{"formula": "Ni2Al", "sg": "P-3m1", "case": "-1% biaxial strain in the (11-20) plane", "xc": "LDA", "strain normal to the (11-20) plane [%]": 0.740}
{"formula": "SnGe4STe4", "sg": "R3m", "case": "+1.5% isotropic strain within the (11-20) plane", "xc": "rev-vdW-DF2", "strain normal to the (11-20) plane [%]": -0.716}
{"formula": "WMoCo6", "sg": "P-6m2", "case": "+0.8% isotropic strain within the (11-20) plane", "xc": "PBE", "strain normal to the (11-20) plane [%]": -0.544}
{"formula": "Co3Ni4Ge4", "sg": "P3m1", "case": "-1% isotropic strain within the (11-20) plane", "xc": "PBEsol", "strain normal to the (11-20) plane [%]": 0.955}
{"formula": "GeSi4C4Sn", "sg": "P3m1", "case": "+1.6% isotropic strain within the (11-20) plane", "xc": "PBE", "strain normal to the (11-20) plane [%]": -0.709}
{"formula": "Y3Sc2GaN6", "sg": "P3m1", "case": "-0.8% biaxial strain in the (11-20) plane", "xc": "PBEsol", "strain normal to the (11-20) plane [%]": 0.548}
{"formula": "Co3Cu", "sg": "P-3m1", "case": "-1.5% biaxial strain in the (11-20) plane", "xc": "PBEsol", "strain normal to the (11-20) plane [%]": 1.304}
{"formula": "SnGe3", "sg": "P3m1", "case": "+1.5% isotropic strain within the (11-20) plane", "xc": "r²SCAN", "strain normal to the (11-20) plane [%]": -0.688}